Computed values

1. metal-insulator-metal stack (amorphous SiO2, Mo(110) electrodes, O excess of 1.8 atoms/nm²), mean line of the regular Mo atoms inside the electrode in a stack: PBEsol on r²SCAN geometries (remark: one small model of the interface; the stack has a lower, rebuilt form) standard deviation over atoms of the initial-state Mo 3d shift 0.02 eV